crystal  system  functional  remark  result
amorphous In-Ga oxide (In:Ga = 2:1)  In atom (bonded to 6 O; 3.57 Å from the defect) at an O vacancy holding one H (charge +1; as H on metal; the missing O was bonded to 2 In and 1 Ga; nearest metals Ga at 1.9 Å, In at 2.0 Å, In at 2.1 Å, Ga at 3.4 Å and In at 3.6 Å)  LAK on r2SCAN geometries  such values missed their lab check, which had only other elements; a learned potential made the glass; the sign means little, as η is near 1  quadrupole coupling constant C_Q of ¹¹⁵In -161 MHz
rutile TiO2 with 2 Sc for Ti and 1 O vacancy in 8 formula units  lowest arrangement found, (001) film at 0% biaxial strain, space group Imm2, the ideal rutile cell's axes a ≤ b, single domain at 0 K and fixed strain  GGA-PBEsol  the same calculation in r2SCAN+rVV10 missed its lab check; undoped rutile TiO2 comes out much too soft  relative permittivity normal to the film between −1 and +1 MV/cm 41.2; induced out-of-plane polarisation at a field of 1 MV/cm 3.56 μC cm⁻²; out-of-plane energy storage density at 1 MV/cm 1.77 J/cm³
a-SiO₂ with a surface OH coverage of 4.1 per nm²  reaction [C2F3O2]* + Ru(EtCp)2 → EtCp* + [C2F3O2]Ru(EtCp) (Ru(EtCp)2 = bis(ethylcyclopentadienyl)ruthenium) at a full inhibitor layer of CF3COOH (bound by CF3COOH + OH* → C2O2F3* + H2O; 3.4 per nm²), less one molecule per cell,, 1.45 nm² supercell, gas pressure 10 Pa  transition-state theory on ωB97M-V//r2SCAN+rVV10  not checked against measurements; a higher saddle may lie on the way; from a constrained structure, not a true saddle; one patch of a glass that a learned potential made; the by-product is still bonded; the separated products may be too high; the slab has a lower form; with estimated vibrations  log10 of the net rate per site in s⁻¹ at 150 °C, ignoring competing reactions -30.4; log10 of the net rate per site in s⁻¹ at 250 °C, ignoring competing reactions -24.0; log10 of the net rate per site in s⁻¹ at 350 °C, ignoring competing reactions -19.7
IrF₂ on N/Ir(211) at an N precoverage of 3.7 atoms/nm²  slab area 1.09 × 10⁻¹⁴ cm² per cell  r2SCAN+rVV10//rev-vdW-DF2  the same calculation in rev-vdW-DF2 missed its lab check on clean surfaces; an adsorbed state may be short-lived  formation energy relative to Ir(s), HF(g) and H₂(g) 0.20 eV; adsorption energy difference from the bare surface (positive if weaker) 0.29 eV